one Zr-for-Si substitution 4.6 Å deep in NiSi₂(111) with Si termination | rev-vdW-DF2 | signed vertical distance of Zr above the clean slab's top atoms -4.52 Å | off-site displacement of Zr 0.09 Å | nearest-neighbor Zr–Ni distance 2.48 Å | nearest-neighbor Zr–Si distance 2.76 Å | net Bader charge of Zr 1.39 e | greatest distance moved by a host atom 0.31 Å
H-containing amorphous SiOCN (11 at.% H, simulated as Si₄₀O₄₀N₁₈C₁₀H₁₄), reaction Si-C + H2 → Si-H + H-C of one molecule with one Si-C bond, for one 1.98 Å Si–C bond selected for low product energy, attacked Si coordinated by 3 O and 1 C, leaving C by 2 H and 2 Si, at 101°, 102° and 140° to the breaking bond | r²SCAN on r²SCAN+rVV10 geometries (remark: barely checked against measurements; the glass is a bond-switching model; other bonds change too; probably about 0.2 eV too low, to judge by coupled cluster on molecules) | transition state energy ETS (referenced to the free gas and pristine glass) 2.08 eV | activation energy relative to the molecule's lowest-energy state next to the bond 2.13 eV
non-crystalline InGaZnO₄ formed by cooling at 270 kelvin per picosecond, O atom (bonded to 1 In and 2 Ga; to 1 In, 2 Ga and 1 Zn without the defect; 3.32 Å from the defect) at an O vacancy holding one H (charge -1; as H on metal; the missing O was bonded to 1 In, 1 Ga and 2 Zn; nearest metals Ga at 1.9 Å, In at 2.2 Å, Zn at 2.2 Å, Zn at 2.7 Å and Zn at 3.6 Å) | DFT (r2SCAN) (remark: not checked against measurements; a learned potential made the glass; it may ionize in a larger cell; metals trap two of the electrons, and in HSE06 such forms are almost never as stable as charge +1; without the cell's charged background, about 0.2 eV higher per unit of positive charge; with the core hole its sign may differ) | initial-state ΔBE(O 1s) vs. the O mean in the defect-free film 0.01 eV | initial-state chemical shift of the O 1s XPS binding energy from the same atom's defect-free value -0.13 eV
HfO₂, o-phase, Pbca, antipolar, εxx = εyy = +1% referred to the polar phase's (101) plane, this phase's own lowest-energy orientation | HSE06 on r²SCAN+rVV10 geometries (remark: not checked against measurements) | highest occupied energy level vs. that of the ferroelectric Pca2_1 film, aligned on the anions -0.12 eV | CBM relative to the polar Pca21 film's CBM, anion-aligned -0.22 eV
bare Ge(100), with buckled dimers (p(2×2)), SiH2Cl2 adsorbed, 1.28 nm² cell, gas at 10 Pa | transition-state theory on optB88-vdW//r²SCAN+rVV10 (remark: not checked against measurements) | log10 of the equilibrium fractional coverage of the molecular (non-dissociated) precursor state at 250 °C, ignoring its reactions -7.9
clean TiN(100), RuO4 adsorbed on a full inhibitor layer of thiophene (bound by thiophene → C4H3S* + ½ H2; 3.9 per nm²), surface cell area 1.78 nm² | optB88-vdW//r²SCAN+rVV10 (remark: not checked against measurements; its electronic state is in doubt) | adsorption energy of the intact molecule, negative when bound -3.61 eV
clean Mo(110) surface, reaction [C4H9S]* + MoCl5 → Cl* + [C4H9S]MoCl4* at a full inhibitor layer of butanethiol (bound by BuSH → C4H9S* + ½ H2; 5.9 per nm²), less one molecule per cell,, surface cell area 1.54 nm² | r²SCAN+rVV10 (remark: not checked against measurements; the top may be a constrained point on the way into the layer) | apparent barrier (transition state vs. separated reactants) -1.71 eV
Mo in place of one Si atom 0.3 Å below the Si-terminated C49-TiSi2(021) surface, axes a < c < b | r²SCAN+rVV10 on rescaled rev-vdW-DF2 geometries (remark: the same calculation in rev-vdW-DF2 missed its lab check on pure metals; the real surface would probably be partly covered by its own adatoms) | E_sub (Mo replacing Si, solid Mo and Si as references) 1.93 eV | solute segregation energy (zero at the corresponding site 5.1 Å deep, negative where this site is more stable) -0.36 eV
surface reaction cyclo[C(C(CH₃)₂)CHCHC(CH₂)CHCH](a) → cyclo[C(C(CH₂)(CH₃))CHCHC(CH₂)CHCH](a) + H(a) on the Ru(0001) facet | r²SCAN+rVV10//rev-vdW-DF2 (remark: the same calculation in rev-vdW-DF2 missed its lab check) | reaction barrier measured from the adsorbed reactant 0.48 eV | ETS − E(gas-phase reactant) -4.64 eV
HfCp(NMe2)3 adsorbed on β-Si3N4(0001) with 6.0 OH and 6.0 NH per nm², coverage 0.67 per nm², reacted: HfC11H24N3 (with H from the surface, on O) | ωB97M-V//r²SCAN+rVV10 (remark: not checked against measurements; the surface is metastable, as it has a lower form; other products may be lower) | reactive adsorption energy relative to the gas-phase molecule (negative = exothermic) -1.67 eV
4H-carborundum, point defect Hᵢ, net magnetization 0 μB (q = +1), 1 μB (q = 0) | DFT (r2SCAN) (remark: one charge is never the lowest (negative U); this method missed its lab check) | donor level (1+/0) above Ev 1.89 eV | donor level (1+/0) below Ec 0.72 eV
gas-phase dissociative electron attachment e⁻ + Nb(O)Me2 → Nb(O)Me + CH3⁻ | r²SCAN-D4//ωB97X-D3(BJ) (remark: not checked against measurements) | thermochemical reaction threshold ΔE(0 K) 2.98 eV
niobium(II) sulfide (P6̄m2, hexagonal), orientation-averaged, single crystal, diffuse surface scattering (p = 0) | r²SCAN + SOC + a Boltzmann size-effect model (remark: not checked against measurements; its bulk resistivity comes from a calculation that missed its lab check) | film resistivity ρ at t = 5 nm, T = 295 K 28.3 μΩ cm | film resistivity ρ at t = 10 nm, T = 295 K 23.9 μΩ cm | film resistivity ρ at t = 20 nm, T = 295 K 21.8 μΩ cm | film resistivity ρ at t = 50 nm, T = 295 K 20.6 μΩ cm
aluminium nitride, point defect Si_N, charge 0, spin 1/2, about C1 symmetry, nucleus: Al with 3 N at 1.85 to 1.89 Å and 1 Si at 2.26 Å, 2.26 Å from the atom with the most spin | PBEsol on HSE06 geometries (remark: the isotropic part lacks core polarization) | a_iso(²⁷Al) 77.4 MHz | ²⁷Al anisotropic hyperfine constant b (A∥ = a + 2b) 14.5 MHz
single gas-phase pair of neutral Co and Se atoms, lowest electronic state found, unrestricted calculation | scalar-relativistic r²SCAN | 2M_S at R = 0.6 Å 1 | 2M_S at R = 0.7 Å 1 | 2M_S at R = 0.8 Å 1 | 2M_S at R = 0.9 Å 1 | 2M_S at R = 1 Å 3 | 2M_S at R = 1.1 Å 3
the gas-phase dissociative electron attachment e⁻ + InMe2F → InMeF + CH3⁻ | CCSD(T)//ωB97X-D3(BJ) (remark: not checked against measurements) | thermochemical reaction threshold ΔE(0 K) 2.62 eV
loss of OAc from RhH(OAc)₂ to give RhH(OAc) in the gas phase | r²SCAN-D4//ωB97X-D3(BJ) (remark: not checked against measurements) | 0 K bond dissociation energy 4.08 eV
hexagonal niobium disilicide, r²SCAN geometry | r²SCAN + SOC | Sharvin conductance per unit area through the (0001) plane 0.348 ×10¹⁵ S/m² | Sharvin conductance per unit area through the (101̄0) plane 0.353 ×10¹⁵ S/m² | Sharvin conductance per unit area through the (112̄0) plane 0.364 ×10¹⁵ S/m² | Sharvin conductance per unit area through the (101̄1) plane 0.379 ×10¹⁵ S/m²
copper (Fm3̄m, cubic), isotropic in-plane tensile strain, (110) orientation, out-of-plane lattice spacing optimized | RPBE (remark: past the first instability in r2SCAN) | mean in-plane Cauchy stress at a biaxial strain of 8% 13.2 GPa | mean in-plane Cauchy stress at a biaxial strain of 10% 15.2 GPa | mean in-plane Cauchy stress at a biaxial strain of 12% 16.6 GPa | mean in-plane Cauchy stress at a biaxial strain of 14% 17.7 GPa | mean in-plane Cauchy stress at a biaxial strain of 16% 18.4 GPa | mean in-plane Cauchy stress at a biaxial strain of 18% 18.9 GPa
gaseous tetraisopropoxotitanium (Ti(OiPr)4), Ti atom (bonded to 4 O), free molecule | r²SCAN+rVV10 | minimum Ti–O bond length 1.80 Å | length of the longest titanium–oxygen bond 1.81 Å
W(110) with 8.0 O/nm² on the terrace, etch step *WO + *O → WO2(g) (the W is an adatom, and takes O from the terrace), 1.13 nm² supercell | rev-vdW-DF2//r²SCAN+rVV10 (remark: not checked against measurements) | activation energy Ea 0.32 eV | reverse reaction barrier with the products still adsorbed 0.21 eV | overall energy barrier, desorption included (largest energy rise from any state to any later state) 5.15 eV
rutile titanium(IV) oxide, point defect Moᵢ | DD-RSH-CAM (remark: a lower state may be missing; the guest may have taken a host atom's site; less sure for a partly filled d or f shell; an unsure finite-size correction; this method missed its lab check) | transition level (6+/5+) above Ev 2.50 eV | transition level (6+/5+) below Ec 1.58 eV
alpha-quartz SiO2 (P3221), C on O's site next to interstitial H, charge 0, spin 1/2, about C1 symmetry, nucleus: Si with 3 O at 1.61 to 1.62 Å and 1 C at 1.80 Å, 1.8 Å from the atom with the most spin, mean of 2 alike | PBEsol on HSE06 geometries (remark: the isotropic part lacks core polarization) | A_iso(²⁹Si) 43.7 MHz | ²⁹Si anisotropic hyperfine parameter b (with A∥ = a + 2b) -1.77 MHz
gas-phase reaction ReCl(CO)5 → Re(CO)5 + Cl | PBE0-D3(BJ) | Re-Cl internuclear distance to the outgoing ligand in the undissociated reactant 2.458 Å | sum of Wiberg-Mayer bond orders to the leaving ligand 0.41 | relaxed stretching force constant of the bond being broken 176 N/m | Σq_Bader over the atoms of the leaving ligand, reactant state -0.62 e | electronic dissociation energy to unrelaxed fragments 358 kJ mol⁻¹